The point defect N(O) in monoclinic hafnium(IV) oxide (on the O site with 3 Hf neighbours at a mean 2.08 Å, net spin 0 μB at charge +5 and 1 μB at charge +4) was studied in DD-r²SCAN (remark: it has rearranged away from the named sites; an unsure charge correction), where its offset ΔQ of the potential energy curve minima for charge states +5 and +4 equals 2.80 amu^½ Å and its maximum atomic displacement between charge states +5 and +4 equals 0.24 Å.
Within DD-r²SCAN, the (V(Si)–O(C)) defect complex in 4H-carborundum in P63mc (on the hexagonal site of C and the quasi-cubic site of Si, net spin 1 μB at charge +1 and 2 μB at charge 0) (remark: may be a broken-symmetry spin state) is found to have an offset ΔQ of the potential energy curve minima for charge states +1 and 0 of 0.71 amu^½ Å and a maximum atomic displacement between charge states +1 and 0 of 0.08 Å.
Within DD-r²SCAN, the point defect Mg(Si) in low quartz (silicon(IV) oxide) (net spin 1 μB at charge -1 and 0 μB at charge -2) is found to have an offset ΔQ of the potential energy curve minima for charge states -1 and -2 of 2.43 amu^½ Å and a maximum atomic displacement between charge states -1 and -2 of 0.22 Å.
Within HISS, interstitial Nb in diamond cubic Si in Fd-3m (net spin 3 μB at charge +2 and 2 μB at charge +1) is found to have an offset ΔQ of the potential energy curve minima for charge states +2 and +1 of 0.91 amu^½ Å and a maximum atomic displacement between charge states +2 and +1 of 0.06 Å.
Within HSE, the point defect V(Ga) in gallium monoarsenide (net spin 1 μB at charge -2 and 0 μB at charge -3) is found to have an offset ΔQ of the potential energy curve minima for charge states -2 and -3 of 3.25 amu^½ Å and a maximum atomic displacement between charge states -2 and -3 of 0.22 Å.
Within DD-r²SCAN, the point defect Sc(Si) in beta-trisilicon tetranitride in P63/m (net spin 1 μB at charge 0 and 0 μB at charge -1) is found to have an offset ΔQ of the potential energy curve minima for charge states 0 and -1 of 1.16 amu^½ Å and a maximum atomic displacement between charge states 0 and -1 of 0.11 Å.
Within HISS, Cr on Al's site in alpha-Al2O3 in R-3c (net spin 1 μB at charge +2 and 2 μB at charge +1) is found to have an offset ΔQ of the potential energy curve minima for charge states +2 and +1 of 1.43 amu^½ Å and a maximum atomic displacement between charge states +2 and +1 of 0.17 Å.
Within HSE, Sb on Si's site next to a vacancy of Ge in zinc-blende SiGe in F-43m (an ordered alloy, net spin 0 μB at charge -1 and 1 μB at charge -2) (remark: it has rearranged away from the named sites; the same atoms are lower as another defect) is found to have an offset ΔQ of the potential energy curve minima for charge states -1 and -2 of 9.64 amu^½ Å and a maximum atomic displacement between charge states -1 and -2 of 0.65 Å.
Within DD-r²SCAN, the point defect V(Si) in zircon-type hafnium(IV) silicate (net spin 2 μB at charge -2 and 1 μB at charge -3) (remark: one charge is never the lowest (negative U); the spin is unsure) is found to have an offset ΔQ of the potential energy curve minima for charge states -2 and -3 of 4.62 amu^½ Å and a maximum atomic displacement between charge states -2 and -3 of 0.27 Å.
The (V(N)–Li(Ga)) defect complex in gallium mononitride (net spin 1 μB at charge 0 and 0 μB at charge -1, in a metastable form at charge -1) was studied in HISS (remark: one charge is never the lowest (negative U)), where its offset ΔQ of the potential energy curve minima for charge states 0 and -1 equals 3.82 amu^½ Å and its maximum atomic displacement between charge states 0 and -1 equals 0.28 Å.
Within HISS, a vacancy of Ga in InGaZnO4 in P2/m (with its cations ordered, net spin 1 μB at charge -2 and 0 μB at charge -3) (remark: one charge is never the lowest (negative U); the same atoms are lower as another defect) is found to have an offset ΔQ of the potential energy curve minima for charge states -2 and -3 of 3.91 amu^½ Å and a maximum atomic displacement between charge states -2 and -3 of 0.20 Å.
Within HSE, an N vacancy near the interface of Si4O5N2 on Si(001) (1.7 Å into the amorphous Si4O5N2 from interface 1, at a site bonded to 3 Si) (remark: one site in one model; not converged with the cell's size; this method missed its lab check; includes rebonding) is found to have a total mass-weighted displacement, +1/-1 of 10.1 amu^½ Å.